compound  symmetry  theory  largest spin moment on one atom [μB]
tetragonal NiLiBr4  I-4, no. 82  HSE06 hybrid DFT  1.822
cubic SnNi4SiO8  F-43m, no. 216  r2SCAN+rVV10  1.668